W3MoS2Te6 (Pm), -1% biaxial strain parallel to (001) / PBE+D3(BJ) / maximum first-shell Mo–neighbour separation r_max 2.814 Å / (001) out-of-plane strain 1.274 %